With r²SCAN, we obtain for tetragonal LiCoAs (lithium cobalt arsenide) [P4/nmm] a crystal density of 5.56 g/cm^3. With r2SCAN+U+rVV10, we obtain for MgInBr3 [C2/m] (no spin) a crystal density of 4.28 g/cm^3. With r²SCAN, we obtain for monoclinic ZnCoMnO₃ (zinc cobalt manganese oxide) [Cc] a crystal density of 5.19 g/cm^3, a decomposition energy ΔEd (compound minus competing phases) of 102 meV/atom, an E_coh of 4.53 eV per atom and a D(EF) of 0.01 per eV per atom. With optB86b-vdW, we obtain for ThNF [R-3m] a crystal density of 9.38 g/cm^3 and a decomposition energy ΔEd (compound minus competing phases) of -110 meV/atom.